DFT results

Formula; System; Functional; Remark; Gallium-71 quadrupolar coupling C_Q [MHz]
non-crystalline InGaZnO4 formed by cooling at 270 kelvin per picosecond; Ga atom (bonded to 4 O at 1.87 to 1.93 Å), pristine, quenched model 8; r2SCAN with semicore states; "such values missed their lab check; a learned potential made the glass"; -26.0